Zn2Mg2SeTe3 (R3m), +2% uniaxial strain along [11-20]; DFT-PBEsol; energy difference ΔE with respect to the unstrained lattice: 1.765 meV per atom; applied uniaxial stress (σ > 0 for tension): 0.974 GPa
Cu1 Ga1 O4 Sn2 (C2/m), uniaxial strain ∥ [001]: +3%; DFT-r2SCAN; energy difference ΔE with respect to the unstrained lattice: 6.376 meV per atom; applied uniaxial stress (σ > 0 for tension): 4.777 GPa
YSeI (Pmmn), -3% biaxial strain in the (001) plane; rVV10; energy difference ΔE with respect to the unstrained lattice: 16.17 meV per atom; average in-plane stress (tensile positive): -2.473 GPa
CoBiS (Pmn21), +1.5% biaxial strain in the (010) plane; DFT-HSE06; energy difference ΔE with respect to the unstrained lattice: 5.239 meV per atom; average in-plane stress (tensile positive): 3.014 GPa
Cd1 Hg2 Te4 Zn1 (P-4m2), (110)-plane biaxial strain: +2%, cell clamped out of plane; DFT-PBEsol; energy difference ΔE with respect to the unstrained lattice: 7.172 meV per atom; average in-plane stress (tensile positive): 1.689 GPa
rocksalt SrO (Fm-3m), uniaxial strain ∥ [111]: -2.4%; DFT-PBEsol; energy difference ΔE with respect to the unstrained lattice: 4.220 meV per atom; applied uniaxial stress (σ > 0 for tension): -3.147 GPa
Li3 Nb1 O4 (I4/mmm), (110) biaxial strain, ε = +1.5%; PET-OMat-S+D3(BJ) (machine-learned potential); energy difference ΔE with respect to the unstrained lattice: 3.100 meV per atom; average in-plane stress (tensile positive): 3.765 GPa
CaPtAs2O8 (C2/m), +2% biaxial strain in the (001) plane; vdW-DF3-opt1; energy difference ΔE with respect to the unstrained lattice: 3.159 meV per atom; average in-plane stress (tensile positive): 2.146 GPa
TiSi3C4 (Pmm2), -0.5% biaxial strain in the (001) plane; GFN1-xTB (tight binding); energy difference ΔE with respect to the unstrained lattice: 0.508 meV per atom; average in-plane stress (tensile positive): -1.450 GPa
InAl3P2As2 (Amm2), +3.6% uniaxial strain along [100]; DFT (LDA); energy difference ΔE with respect to the unstrained lattice: 9.153 meV per atom; applied uniaxial stress (σ > 0 for tension): 3.625 GPa
BaTe (Pm-3m), -0.5% biaxial strain in the (001) plane; PET-OMAD-S (machine-learned potential); energy difference ΔE with respect to the unstrained lattice: 0.507 meV per atom; average in-plane stress (tensile positive): -0.442 GPa
F1 K1 (Fm-3m), (111) biaxial strain, ε = +0.8%; PBEsol+D3(BJ); energy difference ΔE with respect to the unstrained lattice: 0.281 meV per atom; average in-plane stress (tensile positive): 0.458 GPa
BC8 Si, uniaxial strain ∥ [111]: +2.4%; DFT-r2SCAN; energy difference ΔE with respect to the unstrained lattice: 5.703 meV per atom; applied uniaxial stress (σ > 0 for tension): 4.179 GPa
Pb3 S2 Se3 Sn2 (R3m), (11-20) biaxial strain, ε = -0.5%; r2SCAN+rVV10; energy difference ΔE with respect to the unstrained lattice: 0.429 meV per atom; average in-plane stress (tensile positive): -0.519 GPa
Au5 Ta1 (C2/m), (001) biaxial strain, ε = -1.5%; DFT-PBEsol (remark: doubtful); energy difference ΔE with respect to the unstrained lattice: 4.715 meV per atom
Cd3ZnSe3Te (Cm), +1.5% uniaxial strain along [100], other dimensions held; DFT-r2SCAN; energy difference ΔE with respect to the unstrained lattice: 1.560 meV per atom; applied uniaxial stress (σ > 0 for tension): 1.149 GPa
Ga2AlP2As (Imm2), +3% biaxial strain in the (010) plane, other dimensions held; DFT-PBEsol; energy difference ΔE with respect to the unstrained lattice: 21.09 meV per atom; average in-plane stress (tensile positive): 5.150 GPa
Al2 N3 Sc1 (P-6m2), uniaxial strain ∥ [1-100]: +1.5%; DFT-PBEsol; energy difference ΔE with respect to the unstrained lattice: 1.203 meV per atom; applied uniaxial stress (σ > 0 for tension): 2.453 GPa
ordered Sn0.5Ge0.5O2 (Cmmm), (001) biaxial strain, ε = +1.5%; DFT-PBEsol; energy difference ΔE with respect to the unstrained lattice: 4.544 meV per atom; average in-plane stress (tensile positive): 4.606 GPa
orthorhombic MgSiN2 (Pna21), (001) biaxial strain, ε = -0.8%; DFT-PBEsol; energy difference ΔE with respect to the unstrained lattice: 1.719 meV per atom; average in-plane stress (tensile positive): -3.271 GPa
MgCu2SiSe4 (Pmn21), -2.4% uniaxial strain along [010]; DFT-r2SCAN; energy difference ΔE with respect to the unstrained lattice: 2.731 meV per atom; applied uniaxial stress (σ > 0 for tension): -1.648 GPa
Hf1 Se6 Sn1 Zr1 (P312), (0001) biaxial strain, ε = -1%; PET-OMat-S+D3(BJ) (machine-learned potential); energy difference ΔE with respect to the unstrained lattice: 1.909 meV per atom; average in-plane stress (tensile positive): -1.241 GPa
Br5 Cd1 Cl1 Rb1 Y1 (P1), uniaxial strain ∥ [001]: +2%; DFT-r2SCAN; energy difference ΔE with respect to the unstrained lattice: 0.307 meV per atom; applied uniaxial stress (σ > 0 for tension): 0.135 GPa
Ca1 F1 H3 K2 (Immm), (001) biaxial strain, ε = +0.5%; DFT (LDA); energy difference ΔE with respect to the unstrained lattice: 0.222 meV per atom; average in-plane stress (tensile positive): 0.396 GPa